crystal	space group	theory	remark	formation energy [eV per atom]
Sc2Sb2Se3Te3	R3m	r2SCAN	doubtful: it includes the strain energy of another functional's geometry	-0.94